{"compound": "isolated slab with 6 metal-atom layers built from bulk ferroelectric Pca21 Hf0.5Zr0.5O2 in the (010) orientation", "system": "1:1 replacement of O with NH on both faces, 1 per face per 27 Å² cell, Hf and Zr occupying alternate planes, polar along c", "method": "one-shot HSE06 on r2SCAN+rVV10 orbitals and geometries", "remark": "this method missed its lab check; sensitive to the arrangement of H; the k-mesh can miss a band edge", "ionisation energy (from the bulk band edge, face with the higher vacuum level) [eV]": 7.65, "ionisation energy (from the bulk band edge, face with the lower vacuum level) [eV]": 7.62}
{"compound": "free-standing HfO2 slab (parent phase: tetragonal P42/nmc, orientation: (101), cation layers: 5)", "system": "indexing cell: 3.6 × 3.6 × 5.2 Å, adsorbate: O (as peroxide), coverage per face: 4 O per 45 Å² cell", "method": "r2SCAN+rVV10", "remark": "not checked against measurements; the film left that phase as it relaxed, and what it became depends on the search; the k-mesh can miss a band edge", "ionisation energy (face with the higher vacuum level) [eV]": 7.53, "ionisation energy (face with the lower vacuum level) [eV]": 7.40, "electron affinity (face with the higher vacuum level) [eV]": 3.99, "electron affinity (face with the lower vacuum level) [eV]": 3.86, "calculated band gap (counting any surface states) [eV]": 3.54}
{"compound": "a free-standing (101) film of 5 cation layers cut from tetragonal (P42/nmc) ZrO2", "system": "indexed on a 3.6 × 3.6 × 5.2 Å cell, bare", "method": "r2SCAN+rVV10", "remark": "not checked against measurements; the k-mesh can miss a band edge", "ionisation energy (mean of both faces) [eV]": 7.15, "electron affinity (mean of both faces) [eV]": 2.92, "calculated band gap (counting any surface states) [eV]": 4.22}